Relaxed structures from a DFT study of these cases:
- tricarbonyl(trimethylenemethane)ruthenium adsorbed on a full inhibitor layer of butanethiol (bound by BuSH + NH2* → C4H9S* + NH3; 3.4 per nm²) on Si(100)-(2×1), with one NH2 and one H on each dimer, and every NH2 on the same side of the row
- the reaction Si-H* + Ru(tmm)(CO)3 → Si-Ru(CO)3(tmm·H)* (Ru(tmm)(CO)3 = tricarbonyl(trimethylenemethane)ruthenium) at a full inhibitor layer of butanethiol (bound by BuSH + NH2* → C4H9S* + NH3; 3.4 per nm²) on Si(100)-(2×1), with one NH2 and one H on each dimer, and every NH2 on the same side of the row
- the reaction [C4H9S]* + Ru(tmm)(CO)3 → [C4H9S]Ru(tmm)(CO)2* + CO (Ru(tmm)(CO)3 = tricarbonyl(trimethylenemethane)ruthenium) at a full inhibitor layer of butanethiol (bound by BuSH + NH2* → C4H9S* + NH3; 3.4 per nm²) on Si(100)-(2×1), with one NH2 and one H on each dimer, and every NH2 on the same side of the row
- the reaction Ru(tmm)(CO)3 → Ru(tmm)(CO)2* + CO (Ru(tmm)(CO)3 = tricarbonyl(trimethylenemethane)ruthenium) at a full inhibitor layer of butanethiol (bound by BuSH + NH2* → C4H9S* + NH3; 3.4 per nm²) on Si(100)-(2×1), with one NH2 and one H on each dimer, and every NH2 on the same side of the row
- tricarbonyl(trimethylenemethane)ruthenium adsorbed on a full inhibitor layer of butanethiol (bound by BuSH + NH2* → C4H9S* + NH3; 3.4 per nm²), less one molecule per cell, on Si(100)-(2×1), with one NH2 and one H on each dimer, and every NH2 on the same side of the row
- the reaction Si-H* + Ru(tmm)(CO)3 → Si-Ru(CO)3(tmm·H)* (Ru(tmm)(CO)3 = tricarbonyl(trimethylenemethane)ruthenium) at a full inhibitor layer of butanethiol (bound by BuSH + NH2* → C4H9S* + NH3; 3.4 per nm²), less one molecule per cell, on Si(100)-(2×1), with one NH2 and one H on each dimer, and every NH2 on the same side of the row
- the reaction [C4H9S]* + Ru(tmm)(CO)3 → [C4H9S]Ru(tmm)(CO)2* + CO (Ru(tmm)(CO)3 = tricarbonyl(trimethylenemethane)ruthenium) at a full inhibitor layer of butanethiol (bound by BuSH + NH2* → C4H9S* + NH3; 3.4 per nm²), less one molecule per cell, on Si(100)-(2×1), with one NH2 and one H on each dimer, and every NH2 on the same side of the row
- the reaction Ru(tmm)(CO)3 → Ru(tmm)(CO)2* + CO (Ru(tmm)(CO)3 = tricarbonyl(trimethylenemethane)ruthenium) at a full inhibitor layer of butanethiol (bound by BuSH + NH2* → C4H9S* + NH3; 3.4 per nm²), less one molecule per cell, on Si(100)-(2×1), with one NH2 and one H on each dimer, and every NH2 on the same side of the row

They can include metastable forms and reference structures, such as a clean host or a free molecule. Learned potentials proposed many of the starting structures, and made any amorphous part.

A slab (C23H62O3RuS4Si56), relaxed in r2SCAN+rVV10 with the first 32 atoms held:
149
Lattice="10.8715 0 0 0 10.8715 0 0 0 35" pbc="T T F"
H 0.806 0.806 6.005
H 6.239 0.804 6
H 1.912 1.912 6.005
H 7.35 1.914 6
H 3.524 3.524 6.005
H 8.957 3.522 6
H 4.63 4.63 6.005
H 10.068 4.632 6
H 0.804 6.239 6
H 6.242 6.242 6.005
H 7.348 7.348 6.005
H 1.914 7.35 6
H 3.522 8.957 6
H 8.959 8.959 6.005
H 4.632 10.068 6
H 10.066 10.066 6.005
Si 0 0 6.928
Si 5.436 0 6.928
Si 2.718 2.718 6.928
Si 8.154 2.718 6.928
Si 0 5.436 6.928
Si 5.436 5.436 6.928
Si 2.718 8.154 6.928
Si 8.154 8.154 6.928
Si 4.077 1.359 8.287
Si 9.513 1.359 8.287
Si 1.359 4.077 8.287
Si 6.795 4.077 8.287
Si 4.077 6.795 8.287
Si 9.513 6.795 8.287
Si 1.359 9.513 8.287
Si 6.795 9.513 8.287
Si 8.131 0.022 9.64
Si 5.457 2.698 9.647
Si 10.848 2.74 9.64
Si 8.175 5.415 9.646
Si 2.697 5.457 9.641
Si 0.022 8.132 9.646
Si 5.414 8.174 9.641
Si 2.74 10.85 9.645
Si 1.356 1.364 10.92
Si 4.076 4.083 10.927
Si 6.796 6.801 10.926
Si 9.512 9.519 10.92
Si 6.795 1.353 11.077
Si 9.512 4.072 11.078
Si 1.361 6.788 11.078
Si 4.078 9.505 11.076
Si 10.87 0.006 12.241
Si 2.71 2.724 12.241
Si 5.436 5.445 12.248
Si 8.156 8.164 12.244
Si 8.161 2.703 12.475
Si 0.005 5.424 12.474
Si 2.725 8.141 12.475
Si 5.444 10.856 12.472
Si 9.593 1.294 13.746
Si 3.998 1.405 13.698
Si 1.432 4.014 13.748
Si 6.725 4.128 13.711
Si 9.444 6.853 13.709
Si 6.877 9.452 13.75
Si 1.284 9.565 13.706
Si 4.156 6.737 13.753
Si 2.204 0.484 14.906
Si 4.913 3.203 14.887
Si 7.648 5.925 14.903
Si 10.366 8.641 14.92
Si 0.54 2.198 14.966
Si 3.257 4.918 14.953
Si 5.983 7.636 14.963
Si 8.698 10.356 14.967
H 2.525 0.142 16.32
H 5.205 2.865 16.303
H 7.989 5.61 16.317
H 10.71 8.308 16.333
H 8.313 2.223 16.377
H 0.214 4.895 16.526
H 5.647 10.341 16.484
H 6.727 1.477 16.637
H 2.966 7.589 16.595
H 9.491 4.171 16.805
H 4.063 9.599 16.772
H 1.375 6.867 16.903
C 7.735 1.573 17.044
S 0.39 2.554 17.071
S 3.146 5.233 17.066
S 5.855 8.012 17.066
C 5.087 9.669 17.144
S 8.515 10.788 17.055
C 10.517 4.22 17.175
C 2.413 6.897 17.239
H 7.406 4.177 17.828
H 4.852 1.377 18.033
H 10.321 6.786 18.105
H 5.928 3.345 18.23
H 2.288 9.43 18.304
H 3.356 0.554 18.388
C 7.707 2.139 18.454
C 6.968 3.472 18.544
H 8.815 5.979 18.469
C 10.548 4.706 18.615
C 5.108 10.181 18.575
C 4.396 0.652 18.716
C 2.505 7.323 18.695
H 0.785 8.626 18.69
H 8.737 2.255 18.801
C 9.861 6.058 18.783
H 0.72 4.766 18.945
H 6.149 10.268 18.904
H 3.561 7.36 18.983
C 1.846 8.672 18.96
H 7.237 1.415 19.129
H 4.636 9.444 19.232
H 10.063 3.966 19.261
H 2.038 6.56 19.327
C 6.999 4.074 19.942
H 6.515 5.052 19.957
H 10.063 0.299 20.121
C 4.427 1.186 20.141
H 3.952 2.168 20.206
C 9.924 6.574 20.213
H 0.519 1.559 20.265
H 8.024 4.198 20.297
H 9.468 7.562 20.3
C 1.987 9.095 20.416
H 5.452 1.288 20.505
H 0.084 6.652 20.562
H 1.561 10.083 20.59
C 10.481 1.133 20.673
H 6.481 3.431 20.657
H 3.036 9.122 20.72
H 3.904 0.515 20.823
H 9.399 5.906 20.899
H 1.475 8.393 21.078
C 9.599 1.98 21.415
H 8.042 0.473 21.529
H 0.28 3.432 21.847
C 8.498 1.313 22.039
C 10.244 2.973 22.217
H 7.853 1.876 22.702
Ru 10.514 0.851 22.902
H 9.643 3.575 22.888
O 10.181 8.686 22.922
C 10.323 9.822 22.929
C 1.54 0.883 23.131
O 2.678 0.922 23.242
C 10.064 1.135 24.741
O 9.771 1.34 25.826

A slab (C23H62O3RuS4Si56), relaxed in r2SCAN+rVV10 with the first 32 atoms held:
149
Lattice="10.8715 0 0 0 10.8715 0 0 0 35" pbc="T T F"
H 0.806 0.806 6.005
H 6.239 0.804 6
H 1.912 1.912 6.005
H 7.35 1.914 6
H 3.524 3.524 6.005
H 8.957 3.522 6
H 4.63 4.63 6.005
H 10.068 4.632 6
H 0.804 6.239 6
H 6.242 6.242 6.005
H 7.348 7.348 6.005
H 1.914 7.35 6
H 3.522 8.957 6
H 8.959 8.959 6.005
H 4.632 10.068 6
H 10.066 10.066 6.005
Si 0 0 6.928
Si 5.436 0 6.928
Si 2.718 2.718 6.928
Si 8.154 2.718 6.928
Si 0 5.436 6.928
Si 5.436 5.436 6.928
Si 2.718 8.154 6.928
Si 8.154 8.154 6.928
Si 4.077 1.359 8.287
Si 9.513 1.359 8.287
Si 1.359 4.077 8.287
Si 6.795 4.077 8.287
Si 4.077 6.795 8.287
Si 9.513 6.795 8.287
Si 1.359 9.513 8.287
Si 6.795 9.513 8.287
Si 8.131 0.022 9.64
Si 5.456 2.697 9.647
Si 10.851 2.74 9.641
Si 8.175 5.414 9.645
Si 2.697 5.457 9.641
Si 0.021 8.131 9.646
Si 5.414 8.178 9.64
Si 2.738 10.851 9.646
Si 1.353 1.359 10.926
Si 4.069 4.076 10.927
Si 6.79 6.797 10.919
Si 9.505 9.512 10.922
Si 6.8 1.357 11.077
Si 9.52 4.077 11.076
Si 1.366 6.792 11.078
Si 4.081 9.514 11.077
Si 10.86 0.001 12.242
Si 5.428 5.444 12.239
Si 8.148 8.152 12.243
Si 2.71 2.716 12.251
Si 8.169 2.711 12.47
Si 0.013 5.428 12.477
Si 2.73 8.148 12.473
Si 5.449 10.864 12.476
Si 9.573 1.281 13.749
Si 4.027 1.429 13.717
Si 6.746 4.155 13.693
Si 4.14 6.722 13.749
Si 9.462 6.868 13.712
Si 6.858 9.43 13.744
Si 1.3 9.583 13.704
Si 1.416 3.995 13.754
Si 2.227 0.503 14.904
Si 4.952 3.245 14.89
Si 7.671 5.942 14.907
Si 10.383 8.667 14.916
Si 0.516 2.169 14.969
Si 3.234 4.899 14.953
Si 5.959 7.609 14.966
Si 8.665 10.331 14.961
H 2.538 0.149 16.317
H 5.302 2.963 16.306
H 8.003 5.607 16.32
H 10.719 8.34 16.331
H 5.919 10.677 16.374
H 8.685 2.476 16.537
H 0.544 5.197 16.53
H 3.269 7.94 16.543
H 6.65 1.402 16.607
H 9.416 4.065 16.828
H 1.262 6.794 16.816
H 4.002 9.527 16.842
C 6.565 0.4 17.03
S 8.229 10.509 17.047
S 0.153 2.283 17.076
S 2.889 5.026 17.06
S 5.611 7.744 17.074
C 9.362 3.036 17.19
C 1.221 5.764 17.178
C 3.95 8.496 17.195
H 3.965 0.752 17.798
H 6.803 3.257 18.124
H 9.535 5.91 18.14
H 4.8 2.228 18.202
H 1.389 8.698 18.164
C 6.002 0.453 18.441
C 4.667 1.189 18.517
H 7.629 4.747 18.502
H 10.312 7.425 18.525
H 2.219 10.192 18.527
C 8.877 2.992 18.631
C 0.751 5.712 18.623
C 3.475 8.442 18.638
C 7.536 3.7 18.807
C 10.261 6.37 18.818
C 2.134 9.144 18.833
H 5.891 10.3 18.813
H 8.798 1.946 18.946
H 0.709 4.664 18.939
H 3.406 7.395 18.95
H 6.724 0.94 19.102
H 9.626 3.456 19.281
H 1.491 6.2 19.265
H 4.226 8.908 19.287
C 4.057 1.168 19.911
H 3.087 1.669 19.921
H 7.661 8.93 20.105
H 9.379 9.566 20.093
C 7.018 3.632 20.237
H 3.91 0.145 20.263
H 6.037 4.103 20.325
C 9.77 6.261 20.255
C 1.65 9.066 20.272
H 8.756 6.648 20.362
H 0.689 9.569 20.398
H 4.705 1.673 20.631
H 6.927 2.596 20.575
H 9.77 5.222 20.592
H 1.529 8.031 20.597
C 8.407 9.566 20.568
H 7.694 4.143 20.926
H 10.414 6.824 20.933
H 2.358 9.538 20.958
C 7.976 10.736 21.264
H 9.994 0.615 21.528
H 5.963 9.978 21.546
C 9.002 0.574 21.962
C 6.742 10.595 21.975
H 6.41 0.533 22.614
H 8.724 1.407 22.597
Ru 8.465 9.433 22.81
O 7.059 6.725 22.938
C 7.589 7.739 22.924
C 10.24 8.765 23.054
O 0.435 8.38 23.214
C 8.216 9.972 24.63
O 8.051 10.325 25.704

A slab (C23H62O3RuS4Si56), relaxed in r2SCAN+rVV10 with the first 32 atoms held:
149
Lattice="10.8715 0 0 0 10.8715 0 0 0 35" pbc="T T F"
H 0.806 0.806 6.005
H 6.239 0.804 6
H 1.912 1.912 6.005
H 7.35 1.914 6
H 3.524 3.524 6.005
H 8.957 3.522 6
H 4.63 4.63 6.005
H 10.068 4.632 6
H 0.804 6.239 6
H 6.242 6.242 6.005
H 7.348 7.348 6.005
H 1.914 7.35 6
H 3.522 8.957 6
H 8.959 8.959 6.005
H 4.632 10.068 6
H 10.066 10.066 6.005
Si 0 0 6.928
Si 5.436 0 6.928
Si 2.718 2.718 6.928
Si 8.154 2.718 6.928
Si 0 5.436 6.928
Si 5.436 5.436 6.928
Si 2.718 8.154 6.928
Si 8.154 8.154 6.928
Si 4.077 1.359 8.287
Si 9.513 1.359 8.287
Si 1.359 4.077 8.287
Si 6.795 4.077 8.287
Si 4.077 6.795 8.287
Si 9.513 6.795 8.287
Si 1.359 9.513 8.287
Si 6.795 9.513 8.287
Si 8.131 0.022 9.639
Si 5.457 2.698 9.646
Si 10.848 2.74 9.639
Si 8.175 5.415 9.646
Si 2.697 5.457 9.641
Si 0.023 8.132 9.645
Si 5.415 8.174 9.64
Si 2.74 10.85 9.645
Si 1.357 1.365 10.918
Si 4.077 4.084 10.926
Si 6.797 6.802 10.926
Si 9.513 9.519 10.919
Si 6.795 1.354 11.076
Si 9.513 4.072 11.077
Si 1.361 6.788 11.077
Si 4.079 9.505 11.075
Si -0.001 0.007 12.239
Si 2.712 2.724 12.239
Si 5.436 5.445 12.247
Si 8.158 8.164 12.244
Si 8.162 2.703 12.473
Si 0.006 5.423 12.473
Si 2.725 8.14 12.473
Si 5.445 10.855 12.471
Si 9.595 1.295 13.744
Si 3.999 1.404 13.697
Si 1.435 4.015 13.746
Si 6.725 4.127 13.708
Si 9.445 6.852 13.709
Si 6.88 9.454 13.748
Si 1.284 9.565 13.702
Si 4.157 6.738 13.752
Si 2.203 0.483 14.904
Si 4.914 3.201 14.884
Si 7.646 5.925 14.9
Si 10.37 8.639 14.918
Si 0.542 2.201 14.962
Si 3.26 4.918 14.952
Si 5.985 7.639 14.96
Si 8.703 10.356 14.967
H 2.521 0.137 16.318
H 5.208 2.86 16.301
H 7.979 5.608 16.315
H 10.72 8.308 16.33
H 8.384 2.233 16.411
H 0.28 4.917 16.523
H 5.684 10.354 16.488
H 6.778 1.514 16.62
H 3.016 7.592 16.629
H 9.532 4.228 16.74
H 4.089 9.627 16.754
H 1.411 6.891 16.918
C 7.777 1.584 17.052
S 0.385 2.571 17.064
C 10.544 4.254 17.147
S 3.159 5.226 17.066
S 5.863 8.021 17.062
C 5.109 9.685 17.137
S 8.528 10.786 17.057
C 2.448 6.899 17.258
H 7.545 4.188 17.874
H 4.927 1.4 18.058
H 10.38 6.819 18.088
H 6.013 3.413 18.179
H 3.401 0.603 18.337
H 8.843 6.055 18.408
H 2.364 9.417 18.386
C 7.725 2.128 18.47
C 7.039 3.49 18.55
C 10.535 4.73 18.592
C 5.118 10.189 18.571
C 4.429 0.673 18.708
C 9.883 6.1 18.749
C 2.543 7.296 18.722
H 0.846 8.629 18.751
H 8.747 2.198 18.854
H 6.156 10.255 18.916
H 0.696 4.758 18.959
H 3.599 7.308 19.012
C 1.908 8.649 19.021
H 7.2 1.416 19.116
H 10.008 4 19.214
H 4.623 9.458 19.217
H 2.063 6.528 19.338
C 7.019 4.065 19.959
H 6.565 5.058 19.969
H 10.334 0.403 20.088
C 4.413 1.18 20.143
H 3.963 2.174 20.206
C 9.925 6.607 20.184
H 0.831 1.614 20.266
H 9.498 7.608 20.266
H 8.029 4.151 20.367
C 2.06 9.024 20.489
H 5.424 1.246 20.554
C 10.764 1.227 20.646
H 6.447 3.427 20.635
H 0.079 6.65 20.558
H 1.648 10.012 20.697
H 3.844 0.51 20.788
H 3.111 9.028 20.788
H 9.363 5.95 20.852
H 1.542 8.308 21.13
H 8.277 0.665 21.427
C 9.891 2.113 21.351
H 0.608 3.515 21.819
C 8.748 1.492 21.946
C 10.544 3.091 22.165
H 8.101 2.086 22.581
H 9.943 3.722 22.808
Ru 10.712 0.969 22.879
O 10.248 8.82 22.913
C 10.443 9.948 22.916
C 1.731 0.94 23.179
O 2.864 0.939 23.339
C 10.205 1.298 24.696
O 9.876 1.526 25.766

A slab (C23H62O3RuS4Si56), relaxed in r2SCAN+rVV10 with the first 32 atoms held:
149
Lattice="10.8715 0 0 0 10.8715 0 0 0 35" pbc="T T F"
H 0.806 0.806 6.005
H 6.239 0.804 6
H 1.912 1.912 6.005
H 7.35 1.914 6
H 3.524 3.524 6.005
H 8.957 3.522 6
H 4.63 4.63 6.005
H 10.068 4.632 6
H 0.804 6.239 6
H 6.242 6.242 6.005
H 7.348 7.348 6.005
H 1.914 7.35 6
H 3.522 8.957 6
H 8.959 8.959 6.005
H 4.632 10.068 6
H 10.066 10.066 6.005
Si 0 0 6.928
Si 5.436 0 6.928
Si 2.718 2.718 6.928
Si 8.154 2.718 6.928
Si 0 5.436 6.928
Si 5.436 5.436 6.928
Si 2.718 8.154 6.928
Si 8.154 8.154 6.928
Si 4.077 1.359 8.287
Si 9.513 1.359 8.287
Si 1.359 4.077 8.287
Si 6.795 4.077 8.287
Si 4.077 6.795 8.287
Si 9.513 6.795 8.287
Si 1.359 9.513 8.287
Si 6.795 9.513 8.287
Si 8.139 0.019 9.634
Si 5.459 2.697 9.637
Si 8.184 5.412 9.638
Si 2.689 5.463 9.64
Si 0.027 8.129 9.642
Si 2.73 10.856 9.646
Si 10.846 2.743 9.657
Si 5.409 8.173 9.651
Si 1.344 1.35 10.944
Si 4.065 4.073 10.904
Si 6.807 6.785 10.914
Si 9.517 9.511 10.913
Si 6.812 1.363 11.058
Si 9.531 4.11 11.098
Si 1.352 6.792 11.089
Si 4.048 9.506 11.081
Si 2.702 2.734 12.238
Si 5.435 5.425 12.21
Si 8.18 8.14 12.228
Si 10.861 10.842 12.272
Si 5.447 10.863 12.42
Si 8.172 2.729 12.458
Si 0.011 5.471 12.54
Si 2.683 8.145 12.506
Si 4.023 1.407 13.647
Si 6.872 9.443 13.649
Si 9.608 1.33 13.722
Si 6.721 4.13 13.691
Si 4.161 6.719 13.694
Si 1.462 4.036 13.779
Si 9.442 6.924 13.801
Si 1.225 9.54 13.811
Si 2.257 0.48 14.862
Si 0.594 2.166 14.939
Si 4.936 3.169 14.875
Si 7.627 5.923 14.9
Si 5.965 7.647 14.892
Si 8.516 10.52 14.927
Si 3.314 4.925 14.957
Si 10.231 8.772 15.126
O 10.774 5.498 16.104
H 2.584 0.197 16.282
H 5.214 2.749 16.271
H 7.923 5.51 16.302
S 7.168 0.436 16.398
H 4.45 10 16.357
H 3.359 8.59 16.456
H 8.644 2.349 16.553
H 10.591 8.374 16.598
C 4.181 9.121 16.946
S 0.164 2.232 17.037
H 6.986 2.704 17
S 2.971 5.494 17.003
S 5.627 8 16.963
C 7.797 1.986 17.137
C 10.792 5.222 17.205
H 2.482 2.885 17.311
H 5.357 5.254 17.366
C 1.768 2.334 17.925
C 4.467 4.949 17.923
H 8.1 6.784 17.938
H 4.451 3.86 17.998
H 2.126 1.315 18.066
H 7.558 9.231 18.16
C 3.805 9.508 18.369
H 2.787 9.911 18.354
H 4.541 0.645 18.619
C 8.127 1.864 18.612
Ru 10.288 8.518 18.584
H 8.963 1.172 18.749
H 5.778 10.287 18.72
H 9.382 3.6 18.757
C 8.741 6.887 18.806
H 7.676 3.932 18.931
C 0.924 7.472 18.979
H 3.75 8.604 18.983
C 8.197 9.247 19.03
C 4.752 10.515 19.016
H 7.263 1.435 19.134
H 1.457 4.102 19.11
C 0.237 10.127 19.08
C 8.461 3.224 19.21
H 9.131 5.971 19.23
H 4.409 6.676 19.183
C 1.538 3.023 19.264
C 4.45 5.59 19.298
H 6.572 5.527 19.587
O 1.717 6.876 19.565
C 8.579 8.024 19.643
H 8.175 10.141 19.639
O 0.655 0.15 19.679
H 0.583 2.692 19.682
H 3.541 5.303 19.827
H 3.612 3.002 19.877
C 5.671 5.228 20.129
C 2.635 2.703 20.273
H 5.726 4.139 20.256
H 2.679 1.621 20.41
C 4.656 10.509 20.535
C 9.636 8.18 20.608
C 8.605 3.18 20.723
H 5.037 9.567 20.936
H 3.622 10.613 20.872
H 5.236 0.449 20.98
H 9.396 2.486 21.021
H 8.852 4.162 21.132
H 10.073 7.294 21.056
H 7.678 2.846 21.199
H 9.653 9.072 21.225
H 5.655 6.999 21.365
H 2.33 4.466 21.507
C 5.656 5.913 21.487
C 2.386 3.38 21.614
H 1.438 3.044 22.043
H 4.766 5.641 22.059
H 6.533 5.645 22.079
H 3.177 3.152 22.331

A slab (C22H62O2RuS4Si56), relaxed in r2SCAN+rVV10 with the first 32 atoms held:
147
Lattice="10.8715 0 0 0 10.8715 0 0 0 35" pbc="T T F"
H 0.806 0.806 6.005
H 6.239 0.804 6
H 1.912 1.912 6.005
H 7.35 1.914 6
H 3.524 3.524 6.005
H 8.957 3.522 6
H 4.63 4.63 6.005
H 10.068 4.632 6
H 0.804 6.239 6
H 6.242 6.242 6.005
H 7.348 7.348 6.005
H 1.914 7.35 6
H 3.522 8.957 6
H 8.959 8.959 6.005
H 4.632 10.068 6
H 10.066 10.066 6.005
Si 0 0 6.928
Si 5.436 0 6.928
Si 2.718 2.718 6.928
Si 8.154 2.718 6.928
Si 0 5.436 6.928
Si 5.436 5.436 6.928
Si 2.718 8.154 6.928
Si 8.154 8.154 6.928
Si 4.077 1.359 8.287
Si 9.513 1.359 8.287
Si 1.359 4.077 8.287
Si 6.795 4.077 8.287
Si 4.077 6.795 8.287
Si 9.513 6.795 8.287
Si 1.359 9.513 8.287
Si 6.795 9.513 8.287
Si 8.135 0.02 9.645
Si 5.464 2.69 9.644
Si 10.845 2.737 9.645
Si 8.176 5.412 9.64
Si 2.697 5.462 9.637
Si 0.019 8.136 9.647
Si 5.41 8.181 9.646
Si 2.738 10.852 9.643
Si 1.353 1.355 10.924
Si 4.084 4.083 10.904
Si 6.801 6.8 10.912
Si 9.513 9.52 10.935
Si 6.797 1.346 11.087
Si 9.496 4.063 11.081
Si 1.365 6.799 11.074
Si 4.079 9.528 11.085
Si 2.721 2.729 12.214
Si 5.449 5.434 12.221
Si 8.143 8.16 12.243
Si 0.005 0 12.266
Si 10.869 5.426 12.446
Si 5.442 0.002 12.506
Si 8.146 2.693 12.5
Si 2.727 8.164 12.473
Si 3.998 1.466 13.721
Si 1.417 4 13.69
Si 6.7 4.13 13.729
Si 4.168 6.733 13.692
Si 9.448 6.849 13.687
Si 1.297 9.574 13.747
Si 9.587 1.278 13.772
Si 6.862 9.428 13.77
Si 2.23 0.513 14.933
Si 3.152 5.015 14.911
Si 7.688 5.892 14.907
Si 10.378 8.604 14.932
Si 0.532 2.221 14.967
Si 4.858 3.29 14.959
Si 5.987 7.576 14.968
Si 8.694 10.316 14.971
H 2.661 0.185 16.317
H 8.067 5.532 16.306
H 10.7 8.19 16.324
H 5.179 2.928 16.37
H 8.272 2.151 16.503
S 2.484 5.984 16.722
H 5.377 10.111 16.668
H 6.665 1.437 16.765
S 0.224 3.037 16.933
H 3.883 9.198 16.995
C 7.688 1.482 17.143
S 5.846 7.795 17.09
S 8.42 10.676 17.068
C 4.917 9.354 17.312
H 4.35 4.965 17.836
H 1.491 1.212 17.867
H 10.628 0.934 18.04
H 2.863 4.002 18.036
C 3.279 5.014 18.045
H 9.66 6.699 18.039
O 1.429 9.478 18.004
C 0.544 1.683 18.128
H 7.804 4.054 18.103
H 4.887 1.026 18.376
H 6.183 3.461 18.426
C 7.728 1.962 18.584
H 10.44 5.128 18.59
H 3.334 0.277 18.69
C 1.232 8.603 18.728
C 7.226 3.391 18.757
C 10.112 6.13 18.842
C 4.994 9.783 18.769
H 8.758 1.905 18.944
C 4.381 0.287 19.01
H 6.044 9.789 19.083
H 7.145 1.281 19.215
C 3.082 5.679 19.399
H 3.511 6.683 19.375
H 4.482 9.042 19.396
C 0.621 2.284 19.524
H 1.452 2.997 19.553
H 1.97 5.727 19.587
H 9.207 8.48 19.615
H 10.584 2.865 19.728
Ru 0.805 7.289 20.003
H 10.06 10.765 20.001
C 7.351 3.859 20.2
H 4.74 4.641 20.239
C 9.789 6.459 20.185
H 1.61 0.546 20.329
H 7.059 4.905 20.312
C 9.654 7.882 20.402
C 4.474 0.704 20.472
H 8.384 3.776 20.547
C 3.706 4.858 20.522
C 0.799 1.225 20.613
H 4.054 1.699 20.634
H 3.197 3.89 20.584
H 5.514 0.722 20.81
C 10.404 0.426 20.891
H 6.727 3.256 20.866
H 3.932 0.006 21.115
H 10.832 4.774 21.074
H 9.594 1.082 21.221
C 10.51 5.8 21.224
C 1.652 8.217 21.406
H 9.491 8.24 21.412
H 1.126 1.718 21.534
H 10.576 10.556 21.672
H 4.19 6.509 21.84
C 3.678 5.545 21.878
H 2.651 5.727 22.204
H 10.337 6.1 22.249
O 2.074 8.845 22.275
H 4.17 4.932 22.635

A slab (C16H56S4Si56), relaxed in r2SCAN+rVV10 with the first 32 atoms held:
132
Lattice="10.8715 0 0 0 10.8715 0 0 0 27.5" pbc="T T F"
H 0.806 0.806 6.005
H 6.239 0.804 6
H 1.912 1.912 6.005
H 7.35 1.914 6
H 3.524 3.524 6.005
H 8.957 3.522 6
H 4.63 4.63 6.005
H 10.068 4.632 6
H 0.804 6.239 6
H 6.242 6.242 6.005
H 7.348 7.348 6.005
H 1.914 7.35 6
H 3.522 8.957 6
H 8.959 8.959 6.005
H 4.632 10.068 6
H 10.066 10.066 6.005
Si 0 0 6.928
Si 5.436 0 6.928
Si 2.718 2.718 6.928
Si 8.154 2.718 6.928
Si 0 5.436 6.928
Si 5.436 5.436 6.928
Si 2.718 8.154 6.928
Si 8.154 8.154 6.928
Si 4.077 1.359 8.287
Si 9.513 1.359 8.287
Si 1.359 4.077 8.287
Si 6.795 4.077 8.287
Si 4.077 6.795 8.287
Si 9.513 6.795 8.287
Si 1.359 9.513 8.287
Si 6.795 9.513 8.287
Si 8.131 0.025 9.644
Si 5.458 2.696 9.641
Si 10.849 2.743 9.647
Si 8.18 5.412 9.644
Si 2.691 5.457 9.646
Si 0.024 8.129 9.639
Si 5.411 8.175 9.64
Si 2.738 10.853 9.646
Si 1.361 1.366 10.928
Si 4.074 4.072 10.919
Si 6.795 6.795 10.912
Si 9.521 9.515 10.911
Si 6.801 1.372 11.08
Si 9.518 4.08 11.09
Si 1.343 6.785 11.084
Si 4.072 9.508 11.076
Si 10.87 0.003 12.239
Si 5.439 5.43 12.225
Si 8.161 8.156 12.22
Si 2.717 2.725 12.255
Si 5.442 -0.001 12.457
Si 8.164 2.727 12.493
Si 10.866 5.432 12.512
Si 2.706 8.139 12.467
Si 9.591 1.288 13.74
Si 4.017 1.413 13.713
Si 6.721 4.162 13.732
Si 4.143 6.713 13.7
Si 9.405 6.871 13.742
Si 6.883 9.455 13.689
Si 1.278 9.569 13.717
Si 1.442 4.011 13.774
Si 2.243 0.462 14.925
Si 4.958 3.184 14.932
Si 5.887 7.715 14.909
Si 10.341 8.67 14.933
Si 0.553 2.164 14.953
Si 3.287 4.899 14.971
Si 7.583 5.986 14.967
Si 8.64 10.386 14.969
H 2.59 0.106 16.334
H 5.338 2.819 16.327
H 10.719 8.284 16.32
H 7.931 5.639 16.374
H 10.359 4.59 16.452
H 2.383 7.433 16.482
S 5.018 8.532 16.696
S 7.997 0.084 16.952
H 1.034 6.404 17.014
S 0.361 2.424 17.06
H 9.094 3.544 17.119
S 3.141 5.225 17.077
C 10.128 3.873 17.247
C 2.066 6.695 17.224
H 7.109 8.121 17.841
H 10.253 10.581 17.76
H 9.232 9.137 17.927
H 1.796 9.29 18.021
H 9.754 6.5 18.103
C 6.055 7.985 18.097
C 9.266 10.22 18.06
H 5.863 6.922 18.267
C 10.356 4.496 18.616
C 2.21 7.273 18.623
H 0.392 8.416 18.597
H 0.548 4.738 18.717
H 8.455 5.513 18.74
H 3.274 7.432 18.819
C 1.456 8.586 18.789
C 9.519 5.746 18.865
H 5.993 9.854 19.139
H 8.668 1.815 19.192
C 5.679 8.819 19.311
H 10.138 3.755 19.393
H 1.866 6.543 19.363
H 4.59 8.851 19.409
C 8.978 10.587 19.509
H 10.299 1.395 19.666
H 7.941 10.338 19.75
C 9.246 1.171 19.862
H 9.601 9.943 20.143
C 1.632 9.206 20.169
H 1.105 10.159 20.246
C 9.764 6.314 20.256
H 10.828 6.494 20.424
H 9.243 7.26 20.407
H 2.686 9.399 20.381
H 7.367 8.222 20.503
C 6.278 8.278 20.602
H 5.933 7.25 20.756
H 9.424 5.618 21.027
H 1.251 8.545 20.953
C 8.907 1.484 21.312
H 7.843 1.333 21.508
H 9.149 2.517 21.57
H 6.269 10.161 21.677
C 5.914 9.136 21.806
H 4.83 9.179 21.94
H 9.464 0.834 21.992
H 6.35 8.744 22.726
